First-principles data

## Co2NiCdN (P4/mmm)
GGA-PBEsol results
calculated band gap Eg: 0.00 eV